First-principles data

| Formula | System | Theory | Remark | gas-phase ΔE$_{el}$ part of the activation Gibbs energy at 25 °C [kJ mol⁻¹] | Continuum solvation contribution to the Gibbs energy of activation at 25 °C [kJ mol⁻¹] | ZPE contribution to ΔG‡ at 25 °C [kJ mol⁻¹] | Thermal enthalpy contribution to ΔG‡ at 25 °C [kJ mol⁻¹] | −TΔS‡ at 25 °C [kJ mol⁻¹] |
|---|---|---|---|---|---|---|---|---|
| reaction in which H$_2$SO$_4$ cleaves the Ti–N bond of Ti(OH)$_3$-NHTi(OH)$_3$, a model fragment of an oxidised titanium nitride surface, in an aqueous medium | 3 further explicit waters, etchant at 1 mol/L, its parts already together, a path on which the metal first binds the new group | ωB97M-V/SMD//B3LYP-D4 | this method missed its lab check; rough, as its top isn't a saddle; the metal has fewer neighbors than in many solids, so may react far more easily than its film; the metal may hold too few waters; ωB97M-V's barriers on metals are below measured ones; forms with a further bridge, which can be much lower, were left out | 84.9 | -30.9 | -8.3 | 3.6 | -8.6 |
| reaction of HF with Si(GeH$_3$)$_2$(OH)–GeH$_3$ (model compound for SiGe) that cleaves the Si–Ge linkage in aqueous solution | 3 further explicit waters, etchant at 1 mol/L, associative path | ωB97M-V/SMD//B3LYP-D4 | this method missed its lab check; ωB97M-V's barriers for Ge and SiGe are far above those from measured etch rates | 60.1 | -45.4 | 5.1 | -0.1 | 52.1 |
| the aqueous cleavage of the Al-N bond of Al(OH)2(H2O)-NHAl(OH)2(H2O) (a cluster model of AlN) by HF with H3O⁺ | 3 further explicit waters, etchant at 1 mol/L, its parts already together, a path on which the metal first binds the new group | ωB97M-V/SMD//B3LYP-D4 | this method missed its lab check; the metal has fewer neighbors than in many solids, so may react far more easily than its film; the metal may hold too few waters; ωB97M-V's barriers on metals are below measured ones; forms with a further bridge, which can be much lower, were left out | 94.6 | -14.5 | -3.7 | -1.8 | 2.4 |
| aqueous cleavage of the Si-Si bond of SiH(OSiH3)2-SiH3 (a cluster model of silicon's native oxide) by HF | 3 further explicit waters, etchant at 1 mol/L, associative path | ωB97M-V/SMD//B3LYP-D4 | this method missed its lab check | 96.7 | -71.3 | 6.2 | -2.0 | 59.5 |